Calculated properties

formula & system & theory & deliverable capacity [mmol/g] \\
\hline
SiO2 in the SSZ-35 (STF) framework at 6 bar and 355 K & 5% Cl2/N2 feed, P_des = 0.02 bar & VASP (PBE-D3) & 0.716 \\